rhombohedral Al8C4S3O in R3m, (0001) plane strained biaxially by +1.5% by DFT (PBEsol) → CBM effective mass 0.30 mₑ
Y3NbO7 in Cmcm by DFT (PBE) (remark: doubtful) → CBM effective mass 1.63 mₑ
trigonal BaCa2S3 (barium calcium sulfide) in P-3m1 by RPBE → CBM effective mass 0.41 mₑ
trigonal GaIn3Se3S in P3m1, (0001) biaxial strain, ε∥ = +1%, ε⊥ = 0 by GLLB-SC → CBM effective mass 0.12 mₑ
tetragonal AgLi5O2S in P4/mmm by PW91 → CBM effective mass 0.78 mₑ
monoclinic WSTe in Cm, uniaxially strained by -2.4% along [100] by PBE+D3(BJ) (remark: doubtful) → CBM effective mass 0.53 mₑ
LaGaO3 in Imma, +1.5% uniaxial strain along [001], other dimensions held by PBE+D3 → CBM effective mass 0.39 mₑ
LuNbO4 in P-4m2, at 16 GPa by PW91 (remark: doubtful) → CBM effective mass 0.56 mₑ